First-principles data

Within vdW-DF2, O2 adsorbed on bare ZrN(100) (coverage 0.73 per nm², intact) is found to have a length of the shortest adsorbate-to-surface O-Zr bond of 2.08 Å.